Computed values

gaseous InH2Cl⁺, doublet, cation of: chlorodihydridoindium by ωB97X-D3(BJ) -> harm. freq. (mode 1/6, ascending) 187 cm⁻¹, harm. freq. (mode 2/6, ascending) 396 cm⁻¹, harm. freq. (mode 3/6, ascending) 433 cm⁻¹, harm. freq. (mode 4/6, ascending) 461 cm⁻¹, harm. freq. (mode 5/6, ascending) 535 cm⁻¹, harm. freq. (mode 6/6, ascending) 2054 cm⁻¹
LaSi2 (space group I4_1/amd), vacancy on the La sublattice by r2SCAN + transition-state theory with r2SCAN vibrations (remark: this method missed its lab check on diffusion in compounds; a lower path may exist) -> log10 D_defect (cm²/s) at 300 °C, in-plane (⊥ c) -29.0